First-principles data

Crystal & Case & Theory & Remark & Result \\
\hline
PdSi on Si(001), with segregated Sc & - & r²SCAN & - & interface energy 0.65 J/m² \\
film of tungsten carbide (10-10) [P-6m2] on antimony selenide (100) [Pnma] & - & r2SCAN+rVV10 & this method failed a lab check: work of separation & work of separation 0.82 J/m² \\
bilayer with ZrSeS on top of Mo0.5W0.5Se2 & - & r2SCAN+rVV10 with HSE06 band edges & - & electron barrier from the lower sheet into the upper -1.137 eV \\
monolayer WSSe (S side down) on HfTe2 & - & r2SCAN+rVV10 with HSE06 band edges & this method failed a lab check: a barrier's change between two contacts, against spectra & electron barrier 0.845 eV; hole barrier 1.085 eV \\
film of indium arsenide (110) [F-43m] on germanium dioxide (110) [P4_2/mnm] & - & r2SCAN+rVV10 & - & work of separation 1.12 J/m²; shortest distance across 2.17 Å; interface dipole -1.44 eV \\
film of Sc3InN(100) [Pm-3m] on cadmium telluride (110) [F-43m] & - & r2SCAN+rVV10 & - & shortest distance across 2.94 Å; interface dipole -0.39 eV \\
Ti3Al on amorphous ZrO2 & - & r²SCAN & a learned potential made the glass; this method failed a lab check: effective work function on HfO₂ & effective work function 3.742 eV \\
antimony(0001) in contact with germanium dioxide (101) (rutile structure) & - & r2SCAN+rVV10 & - & spacing 2.85 Å \\
a-Al2O3 with a crystalline IrNb overlayer, with 7 O/nm² at the interface & - & r²SCAN & a learned potential made the glass; this method failed its lab check & effective work function 4.804 eV \\
C49-TiSi2(010)/Si0.5Ge0.5(001) interface with Ga substituted for Ge or Si & incorporated dose: 1.62x10^14 at/cm2 & r²SCAN & a nearly equal site gives another shift; an idealized interface; this method failed its lab check & energy relative to the main interface site (in place of Si, in the interior of Si0.5Ge0.5) 0.74 eV; energy relative to the main interface site (in place of Ge, in the interior of Si0.5Ge0.5) 0.76 eV; energy relative to the main interface site (in place of Si, in the sixth atomic layer of Si0.5Ge0.5) 0.65 eV; energy relative to the main interface site (in place of Si, in the third atomic layer of Si0.5Ge0.5) 0.37 eV; energy relative to the main interface site (in place of Si, in the first atomic layer of Si0.5Ge0.5) 0.01 eV; energy relative to the main interface site (in place of Ge, in the first atomic layer of Si0.5Ge0.5) 0.00 eV \\
film of YGe(010) [Cmcm] on BaB2Se6(001) [Cmce] & - & r2SCAN+rVV10 with HSE06 band edges & this method failed a lab check: a barrier's change between two metals on one substrate & electron barrier 0.66 eV; hole barrier 1.93 eV \\
In in place of Ge at the interface of GaAs on Ge(110) & 1.46×10¹⁴ per cm² & r²SCAN & - & segregation energy (from the interior of Ge) -0.18 eV \\